Crystal  Space group  System  Functional  Energy of a vacancy of Sr with the RPA's correction [eV]
potassium strontium iridium silicide KSr$_2$Ir$_6$Si$_6$  Fmmm  V$_\text{Sr}^{0}$  r2SCAN with the RPA's correction  3.74